Computed values

At the DFT-r2SCAN level, Zr5TiN6 (space group C2/m, #12) shows an incompressibility of 263 GPa.
At the DFT-r2SCAN level, Ni5Zn2Sb (space group Cmmm, #65) shows an incompressibility of 168 GPa.